Calculated properties

At the PBEsol+DMFT level, monoclinic C$_2$CuN$_2$Se$_2$ (C2/m, monoclinic) shows a largest lasting moment of a d shell in the paramagnet of 0.050 μB, a largest instantaneous moment of a d shell of 0.419 μB and a mass enhancement of the quasiparticles of 1.021.